Calculated properties

Formula & Symmetry & Theory & Bulk modulus [GPa] \\
\hline
RuFe2Ni & P4/mmm & PBE & 142 \\